compound	case	method	remark	result
tetragonal (P42/nmc) HfO2 with Sc on 6.25% of the cation sites and Ta on 6.25% of the cation sites	stress-free, one quasi-random Hf28Sc2Ta2O64 cell	LDA	the same calculation in r2SCAN+rVV10 missed its lab check; the cell is held, and may deform if free; functionals disagree widely	average clamped static dielectric constant 61.9; smallest principal static relative permittivity, strain-clamped 19.0; ε_2^S (static, ε_1^S ≤ ε_2^S ≤ ε_3^S, principal values) 72.6; maximum principal static dielectric constant, strain-clamped 94.0
Si-doped tetragonal Hf0.5Zr0.5O2 (P42/nmc) with 12.5% of the cation sites substituted	fully relaxed Hf14Zr14Si4O64 supercell, one special quasi-random structure	r2SCAN+rVV10	this method missed its lab check; the tetragonal cell is distorted, and is tetragonal only on average; the cell is held, and may deform if free	average clamped static dielectric constant 29.3; smallest principal static relative permittivity, strain-clamped 19.5; ε_2^S (static, ε_1^S ≤ ε_2^S ≤ ε_3^S, principal values) 32.5; maximum principal static dielectric constant, strain-clamped 35.9
N-doped Pca2₁ Hf0.5Zr0.5O2 with N substituting on 9.38% of the anion sublattice and compensating O vacancies on 4.69% of O sites	fully relaxed Hf16Zr16O55N6 supercell, one special quasi-random structure	r²SCAN	a more distorted form of the stress-free polar phase is lower	average clamped static dielectric constant 25.2; static dielectric tensor component ε_11 at fixed strain, with 1 along the long axis a 22.4; low-frequency dielectric constant along [010], clamped cell 26.0; ε_33^S (static, polar axis c) 27.1
Si-doped t-HfO2 (P42/nmc) with 6.25% cation substitution and 3.12% of O sites vacant, the vacancies left uncompensated	fully relaxed Hf30Si2O62 supercell, one special quasi-random structure	GGA-PBEsol	the same calculation in r2SCAN+rVV10 missed its lab check; the tetragonal cell is distorted, and is tetragonal only on average; the cell is held, and may deform if free; functionals disagree widely	average clamped static dielectric constant 105.8; smallest principal static relative permittivity, strain-clamped 20.8; ε_2^S (static, ε_1^S ≤ ε_2^S ≤ ε_3^S, principal values) 63.4; maximum principal static dielectric constant, strain-clamped 233.2
rutile-structured TiO2 with 2 gallium substituted for titanium and 1 missing oxygen atom per 24 formula units	lowest arrangement found, stress-free, space group Amm2, the ideal rutile cell's axes a ≤ b, single domain at 0 K and fixed strain	LDA	the same calculation in r2SCAN+rVV10 missed its lab check; functionals disagree over twofold along one direction; the cell is polar, so this may be a frozen ferroelectric's response; undoped rutile TiO2 comes out much too soft	⟨ε_s⟩ 189; static dielectric constant along a 130; static permittivity ε_b 130; static dielectric constant along c 306
rutile TiO2–HfO2 with (001) superlattice ordering	repeated bilayer of 2 and 1 cation planes, free of stress, P21/c structure, ideal rutile basis ordered so that a ≤ b, constant-strain monodomain values at 0 K	r2SCAN+rVV10 with PBEsol's Born charges and ε∞	this method missed its lab check; the rutile cell can't hold a distortion that may lower it; functionals give different space groups; undoped rutile TiO2 comes out much too soft	⟨ε_s⟩ 96.5; cross-plane static dielectric constant κ 89.8; static dielectric constant along a 94.8; static permittivity ε_b 105; static dielectric constant along c 89.8
perovskite modification of BaZrO3	epitaxial (001) film at -2% misfit strain, I4/mcm symmetry, a_pc ≤ b_pc, single-domain state at 0 K, strain held fixed	GGA-PBEsol	not checked against measurements	⟨ε_s⟩ 44.5; out-of-plane static dielectric constant 61.3; static dielectric constant along a 36.2; static permittivity ε_b 36.2; static dielectric constant along c 61.3
Cr-doped polar orthorhombic Hf0.5Zr0.5O2 (Pca2₁) with Cr on 12.5% of cation sites and charge-compensating vacancies on 3.12% of O sites	fully relaxed Hf14Zr14Cr4O62 supercell, one special quasi-random structure	r²SCAN	-	average clamped static dielectric constant 23.6; static dielectric tensor component ε_11 at fixed strain, with 1 along the long axis a 19.8; low-frequency dielectric constant along [010], clamped cell 24.2; ε_33^S (static, polar axis c) 26.8
tetragonal (P42/nmc) Hf0.25Zr0.75O2 with Ce on 6.25% of the cation sites	stress-free, one quasi-random Zr23Hf7Ce2O64 cell	HSE	the same calculation in r2SCAN+rVV10 missed its lab check	average clamped static dielectric constant 57.1; smallest principal static relative permittivity, strain-clamped 19.3; ε_2^S (static, ε_1^S ≤ ε_2^S ≤ ε_3^S, principal values) 75.3; maximum principal static dielectric constant, strain-clamped 76.6
tetragonal (P42/nmc) ZrO2 with La on 6.25% of the cation sites and Nb on 6.25% of the cation sites	clamped to the polar phase's (001) plane at -2% biaxial strain, in its own lowest orientation, one quasi-random Zr28La2Nb2O64 cell	r²SCAN	the same calculation in r2SCAN+rVV10 missed its lab check	average clamped static dielectric constant 45.0; out-of-plane static dielectric constant at fixed strain, with the fourfold axis along the film normal 21.2; smallest principal static relative permittivity, strain-clamped 21.2; ε_2^S (static, ε_1^S ≤ ε_2^S ≤ ε_3^S, principal values) 53.3; maximum principal static dielectric constant, strain-clamped 60.4
polar orthorhombic (Pca21) Hf0.5Zr0.5O2 with Nd on 18.8% of the cation sites and compensating vacancies on 4.69% of the O sites	stress-free, one quasi-random Hf13Zr13Nd6O61 cell	r²SCAN	the polar phase is strongly distorted	average clamped static dielectric constant 25.9; static dielectric tensor component ε_11 at fixed strain, with 1 along the long axis a 23.2; low-frequency dielectric constant along [010], clamped cell 26.4; ε_33^S (static, polar axis c) 28.1
polar orthorhombic (Pca21) ZrO2 with uncompensated vacancies on 1.56% of the O sites	(001) film at -2% biaxial strain, Zr32O63 cell	r2SCAN+rVV10	not checked against measurements	average clamped static dielectric constant 23.5; film k value (static, out-of-plane, fixed strain) 26.0; tr(ε_∞)/3 5.28; static dielectric tensor component ε_11 at fixed strain, with 1 along the long axis a 20.3; low-frequency dielectric constant along [010], clamped cell 24.3; ε_33^S (static, polar axis c) 26.0